{"compound": "amorphous HfO2 surface with an OH density of 6.7 nm⁻²", "system": "reaction O-[C6H15Si]* + HfCl4 → O-HfCl3* + [C6H15Si]Cl at a full inhibitor layer of butyl(dimethylamino)dimethylsilane (bound by SiMe2(nBu)(NMe2) + H* → SiC6H15* + C2H7N; 2.5 per nm²), 1.19 nm² of surface per supercell", "method": "optB88-vdW//r2SCAN+rVV10", "remark": "not checked against measurements; one patch of a glass that a learned potential made", "transition-state level, with the zero of energy at the separated reactants [eV]": 1.48, "activation barrier from the adsorbed state [eV]": 2.18, "adsorbed-product state energy with respect to the isolated reactants [eV]": -0.58, "reaction energy from the separated reactants to the separated products [eV]": -0.08}
{"compound": "Ru(0001) (clean surface)", "system": "reaction HfCl4 → HfCl3* + Cl* at a full inhibitor layer of p-toluidine (bound by toluidine → C7H8N* + ½ H2; 1.9 per nm²), 1.57 nm² of surface per supercell", "method": "optB88-vdW//r2SCAN+rVV10", "remark": "not checked against measurements; an unconfirmed saddle; the inhibitors move aside, over an unknown barrier; the top may be a constrained point on the way into the layer", "transition-state level, with the zero of energy at the separated reactants [eV]": -1.10, "activation barrier from the adsorbed state [eV]": -0.02, "ΔETS = ETS(with inhibitor) − ETS(without inhibitor), best site on each surface [eV]": 1.15}
{"compound": "amorphous Si3N4 with 4.3 NH2 and 4.3 NH per nm²", "system": "reaction Ru(tmm)(CO)3 → Ru(tmm)(CO)2* + CO (Ru(tmm)(CO)3 = tricarbonyl(trimethylenemethane)ruthenium) at a full inhibitor layer of pinacolborane (bound by HBpin + H* → BC6H12O2* + H2; 1.7 per nm²), less one molecule per cell,, 1.16 nm² cell", "method": "r2SCAN+rVV10", "remark": "not checked against measurements; an unconfirmed saddle; its edge-sharing tetrahedra may be unusually reactive; one patch of a glass that a learned potential made; the slab has a lower form", "transition-state level, with the zero of energy at the separated reactants [eV]": 0.91, "activation barrier from the adsorbed state [eV]": 1.70, "ΔETS = ETS(with inhibitor) − ETS(without inhibitor), best site on each surface [eV]": -0.01}
{"compound": "Cu(111) (clean surface)", "system": "reaction [C2H2N3]* + Ru(tmm)(CO)3 → [C2H2N3]Ru(tmm)(CO)2* + CO (Ru(tmm)(CO)3 = tricarbonyl(trimethylenemethane)ruthenium) at a full inhibitor layer of 1,2,4-triazole (bound by triazole → C2H2N3* + ½ H2; 5.4 per nm²), less one molecule per cell,, 1.48 nm² of surface per supercell", "method": "r2SCAN+rVV10", "remark": "not checked against measurements; a spectator ligand has slipped on or left its metal; an unconfirmed saddle; its electronic state is in doubt; the top may be a constrained point on the way into the layer", "transition-state level, with the zero of energy at the separated reactants [eV]": 1.00, "activation barrier from the adsorbed state [eV]": 1.61}
{"compound": "amorphous SiO2 with 4.1 OH per nm²", "system": "reaction Ru(PhEt)(Et-chd) → Ru(PhEt)* + Et-chd (Ru(PhEt)(Et-chd) = (1-ethyl-1,4-cyclohexadiene)(ethylbenzene)ruthenium) at a full inhibitor layer of (dimethylamino)trimethylsilane (bound by SiMe3(NMe2) + H* → SiC3H9* + C2H7N; 2.8 per nm²), less one molecule per cell,, 1.45 nm² cell", "method": "optB88-vdW//r2SCAN+rVV10", "remark": "not checked against measurements; from a constrained structure, not a true saddle; one patch of a glass that a learned potential made; the constraint may raise the top; the slab has a lower form; the true top may be higher", "transition-state level, with the zero of energy at the separated reactants [eV]": 1.61, "activation barrier from the adsorbed state [eV]": 2.76, "ΔETS = ETS(with inhibitor) − ETS(without inhibitor), best site on each surface [eV]": 1.63}
{"compound": "TiN(111), with a full layer of O in the places of the next N, and H on one O in three, carrying the product of O-H* + CoCp(CO)2 → O-Co(CO)2* + CpH", "system": "reaction Co(CO)2* + H2 → Co(CO)(H2)* + CO, 0.93 nm² of surface per supercell", "method": "RPBE//r2SCAN+rVV10", "remark": "not checked against measurements; the precursor's own reaction is doubtful", "transition-state level, with the zero of energy at the separated reactants [eV]": 1.22, "adsorbed-product state energy with respect to the isolated reactants [eV]": 1.13, "reaction energy from the separated reactants to the separated products [eV]": 1.10, "product desorption energy [eV]": -0.03}
{"compound": "distorted cubic TaN(100), bare", "system": "reaction HfCp(OMe)3 → C8H13HfO3* + H* (by C-H scission, with the H going to the surface's N; HfCp(OMe)3 = (cyclopentadienyl)trimethoxohafnium), 1.54 nm² of surface per supercell", "method": "rev-vdW-DF2//r2SCAN+rVV10", "remark": "r2SCAN+rVV10 missed its lab check on barriers; a structure isn't fully relaxed; its electronic state is in doubt; the ideal slab's distortion is peculiar to this cell", "transition-state level, with the zero of energy at the separated reactants [eV]": -2.67}
{"compound": "hydroxylated m-ZrO2(-111), bridging OH coverage 4.5 nm⁻²", "system": "reaction Si(nPr)(OMe)3 → Si(nPr)(OMe)2* + OMe* (with one of the surface's OH pulled off it and onto the Si; Si(nPr)(OMe)3 = trimethoxy(propyl)silane), 1.33 nm² of surface per supercell", "method": "optB88-vdW//r2SCAN+rVV10", "remark": "r2SCAN+rVV10 missed its lab check on barriers; a higher saddle may lie on the way", "transition-state level, with the zero of energy at the separated reactants [eV]": -1.43}
{"compound": "W(110) (clean surface)", "system": "reaction Mo(NMe2)4 → C8H23MoN4* + H* (by C-H scission; Mo(NMe2)4 = tetrakis(dimethylamido)molybdenum) at a full inhibitor layer of aniline (bound by aniline → C6H6N* + ½ H2; 2.7 per nm²), 1.48 nm² of surface per supercell", "method": "r2SCAN+rVV10", "remark": "not checked against measurements; the inhibitors move aside, over an unknown barrier", "transition-state level, with the zero of energy at the separated reactants [eV]": 0.20, "activation barrier from the adsorbed state [eV]": 1.01, "ΔETS = ETS(with inhibitor) − ETS(without inhibitor), best site on each surface [eV]": 4.59, "adsorbed-product state energy with respect to the isolated reactants [eV]": -0.43}
{"compound": "hydroxylated (0001) face of hexagonal wurtzite ZnO with OH in bridging positions at 5.6 groups per nm²", "system": "reaction O-[C3H9Si]* + Hf(NMe2)4 → O-Hf(NMe2)3* + [C3H9Si]NMe2 (Hf(NMe2)4 = tetrakis(dimethylamido)hafnium) at a full inhibitor layer of (dimethylamino)trimethylsilane (bound by SiMe3(NMe2) + H* → SiC3H9* + C2H7N; 2.8 per nm²), 1.44 nm² of surface per supercell", "method": "rev-vdW-DF2//r2SCAN+rVV10", "remark": "not checked against measurements; a higher saddle may lie on the way; from a constrained structure, not a true saddle; the polar slab has an unscreened field", "transition-state level, with the zero of energy at the separated reactants [eV]": 2.82, "activation barrier from the adsorbed state [eV]": 3.32}
{"compound": "hydroxyl-covered hexagonal La2O3(0001) (OH coverage 10.0 nm⁻²)", "system": "reaction MoCl5 → MoCl4* + Cl*, 1.20 nm² of surface per supercell", "method": "optB88-vdW//r2SCAN+rVV10", "remark": "r2SCAN+rVV10 missed its lab check on barriers; a higher saddle may lie on the way; a lower path may exist; other bonds change too; the slab has a lower form; the surface has many forms, and lower ones may exist", "transition-state level, with the zero of energy at the separated reactants [eV]": -3.89}
{"compound": "bare (010) surface plane of NiSi (Pnma indexing, shortest cell edge along b)", "system": "reaction [C6H5N]H* + Ru(EtCp)2 → [C6H5N]Ru(EtCp)* + EtCpH (Ru(EtCp)2 = bis(ethylcyclopentadienyl)ruthenium) at a full inhibitor layer of aniline (bound by aniline → C6H6N* + H*; 2.7 per nm²), less one molecule per cell,, 1.13 nm² of surface per supercell", "method": "r2SCAN+rVV10", "remark": "not checked against measurements; from a constrained structure, not a true saddle; the slab has a lower form", "transition-state level, with the zero of energy at the separated reactants [eV]": 2.87}
{"compound": "Co(0001) (clean surface)", "system": "reaction Ru(tmm)(CO)3 → C7H5O3Ru* + H* (by C-H scission; Ru(tmm)(CO)3 = tricarbonyl(trimethylenemethane)ruthenium) at a full inhibitor layer of butanal (bound by butanal → C4H7O* + ½ H2; 6.1 per nm²), 1.47 nm² of surface per supercell", "method": "optB88-vdW//r2SCAN+rVV10", "remark": "not checked against measurements; a structure isn't fully relaxed; from a constrained structure, not a true saddle; the inhibitors move aside, over an unknown barrier", "transition-state level, with the zero of energy at the separated reactants [eV]": 4.35, "activation barrier from the adsorbed state [eV]": 4.85, "ΔETS = ETS(with inhibitor) − ETS(without inhibitor), best site on each surface [eV]": 6.31}
{"compound": "OH-terminated a-WO3 (4.1 OH/nm²) as a model for tungsten native oxide", "system": "reaction O-H* + MoCl5 → O-MoCl4* + HCl at a full inhibitor layer of 3-hexyne (bound by hexyne + H* → C6H11*; 2.7 per nm²), less one molecule per cell,, 1.46 nm² of surface per supercell", "method": "rev-vdW-DF2//r2SCAN+rVV10", "remark": "not checked against measurements; from a constrained structure, not a true saddle; one patch of a glass that a learned potential made; the products lie above the transition state", "transition-state level, with the zero of energy at the separated reactants [eV]": 0.22, "ΔETS = ETS(with inhibitor) − ETS(without inhibitor), best site on each surface [eV]": 0.32}
{"compound": "(0001)-oriented 4H-SiC whose topmost Si atoms each carry one OH", "system": "reaction Mo(PhEt)2 → Mo(PhEt)* + PhEt (Mo(PhEt)2 = bis(ethylbenzene)molybdenum), 0.98 nm² of surface per supercell", "method": "HSE06-D3(BJ)//r2SCAN+rVV10 with a ωB97M-V cluster correction", "remark": "r2SCAN+rVV10 missed its lab check on barriers; a lower path may exist; crowded by its periodic images; on the hexagonally stacked one of this polytype's two terraces; the path was followed in a higher electronic state; the saddle covers only part of the step; the saddle may be that of another motion", "transition-state level, with the zero of energy at the separated reactants [eV]": 1.26}
{"compound": "wurtzite CoO(0001) with 5.7 bridging OH per nm² (a model of cobalt's native oxide)", "system": "reaction C6H11O* + H2O → C6H12O + OH* at a full inhibitor layer of 3-hexyne (bound by hexyne + H* → C6H11*; 2.8 per nm²), 1.40 nm² cell", "method": "optB88-vdW//r2SCAN+rVV10", "remark": "r2SCAN+rVV10 missed its lab check on layers' densities and losses; a higher saddle may lie on the way; the top comes before the co-reactant splits; this method nearly closes the oxide's gap", "transition-state level, with the zero of energy at the separated reactants [eV]": 0.55}
{"compound": "Si0.5Ge0.5(100) surface with each dimer's Si bearing OH and its Ge bearing H, on alternate sides of the dimer row", "system": "reaction O-H* + Ru(tmm)(CO)3 → O-Ru(CO)3(tmm·H)* (Ru(tmm)(CO)3 = tricarbonyl(trimethylenemethane)ruthenium) at a full inhibitor layer of (dimethylamino)trimethylsilane (bound by SiMe3(NMe2) + H* → SiC3H9* + C2H7N; 3.3 per nm²), less one molecule per cell,, 1.22 nm² of surface per supercell", "method": "r2SCAN+rVV10", "remark": "not checked against measurements; one random arrangement of the alloy", "transition-state level, with the zero of energy at the separated reactants [eV]": 0.91, "activation barrier from the adsorbed state [eV]": 1.48, "ΔETS = ETS(with inhibitor) − ETS(without inhibitor), best site on each surface [eV]": 0.53, "adsorbed-product state energy with respect to the isolated reactants [eV]": -0.09}
{"compound": "amorphous Al2O3 with 7.2 OH per nm²", "system": "reaction O-[C3H9Si]* + MoO2(acac)2 → O-MoO(acac)2(O[C3H9Si])* (MoO2(acac)2 = bis(acetylacetonato)dioxomolybdenum) at a full inhibitor layer of (dimethylamino)trimethylsilane (bound by SiMe3(NMe2) + H* → SiC3H9* + C2H7N; 2.7 per nm²), less one molecule per cell,, 1.11 nm² cell", "method": "r2SCAN+rVV10", "remark": "not checked against measurements; an unconfirmed saddle; one patch of a glass that a learned potential made; the slab has a lower form", "transition-state level, with the zero of energy at the separated reactants [eV]": 0.97}
{"compound": "bare Mo(110)", "system": "reaction [C4H9S]* + Si(NCO)4 → NCO* + [C4H9S]Si(NCO)3 at a full inhibitor layer of butanethiol (bound by BuSH → C4H9S* + ½ H2; 5.9 per nm²), less one molecule per cell,, 1.54 nm² cell", "method": "optB88-vdW//r2SCAN+rVV10", "remark": "not checked against measurements; from a constrained structure, not a true saddle; the top may be a constrained point on the way into the layer", "transition-state level, with the zero of energy at the separated reactants [eV]": 0.88}
{"compound": "Ta(110) (clean surface)", "system": "reaction Ru(EtCp)2 → C14H17Ru* + H* (by C-H scission; Ru(EtCp)2 = bis(ethylcyclopentadienyl)ruthenium), 1.23 nm² of surface per supercell", "method": "rev-vdW-DF2//r2SCAN+rVV10", "remark": "r2SCAN+rVV10 missed its lab check on barriers", "transition-state level, with the zero of energy at the separated reactants [eV]": -2.93}
{"compound": "Si(100)-(2×1), with one H on each dimer atom, carrying the product of Si-H* + MoO2Cl2 → Si-MoO2Cl* + HCl (with one of its O inserted into a bond of the surface)", "system": "reaction MoOCl(μ-O)* + H2 → MoHO(μ-O)* + HCl, 1.18 nm² cell", "method": "HSE06-D3(BJ)//r2SCAN+rVV10", "remark": "not checked against measurements; a barrierless path may exist; a lower path may exist; a spin crossing wasn't calculated; a structure isn't fully relaxed; the precursor's own reaction is doubtful", "transition-state level, with the zero of energy at the separated reactants [eV]": 1.08}
{"compound": "disordered RuO2 layer on Ru(0001), with 3.8 OH per nm² (a model of ruthenium's native oxide)", "system": "reaction O-H* + Ru(EtCp)2 → O-Ru(EtCp)* + EtCpH (Ru(EtCp)2 = bis(ethylcyclopentadienyl)ruthenium) at a full inhibitor layer of pyridine (bound by pyridine → pyridine*; 1.9 per nm²), 1.57 nm² cell", "method": "r2SCAN+rVV10", "remark": "not checked against measurements; an unconfirmed saddle; one patch of a glass that a learned potential made; the reference layer relaxed to a lower form", "transition-state level, with the zero of energy at the separated reactants [eV]": 0.64, "activation barrier from the adsorbed state [eV]": 1.81, "ΔETS = ETS(with inhibitor) − ETS(without inhibitor), best site on each surface [eV]": 0.36}
{"compound": "bare tetragonal W2N(001), of the β-Mo2N type", "system": "reaction HfCl4 → HfCl3* + Cl* at a full inhibitor layer of (dimethylamino)trimethylsilane (bound by SiMe3(NMe2) → SiC5H14N* + ½ H2; 2.0 per nm²), less one molecule per cell,, 1.46 nm² cell", "method": "r2SCAN+rVV10", "remark": "not checked against measurements; its electronic state is in doubt; the slab has a lower form", "transition-state level, with the zero of energy at the separated reactants [eV]": -3.43, "activation barrier from the adsorbed state [eV]": 0.33, "ΔETS = ETS(with inhibitor) − ETS(without inhibitor), best site on each surface [eV]": 0.50, "adsorbed-product state energy with respect to the isolated reactants [eV]": -3.50}
{"compound": "hydroxylated rutile SnO2(110), with 4.7 terminal OH and 4.7 bridging OH per nm²", "system": "reaction O-[C3H9Si]* + MoCl5 → O-MoCl4* + [C3H9Si]Cl at a full inhibitor layer of (dimethylamino)trimethylsilane (bound by SiMe3(NMe2) + H* → SiC3H9* + C2H7N; 2.3 per nm²), 1.29 nm² cell", "method": "r2SCAN+rVV10", "remark": "not checked against measurements; from a constrained structure, not a true saddle; sensitive to the slab's thickness", "transition-state level, with the zero of energy at the separated reactants [eV]": 2.45, "activation barrier from the adsorbed state [eV]": 2.85}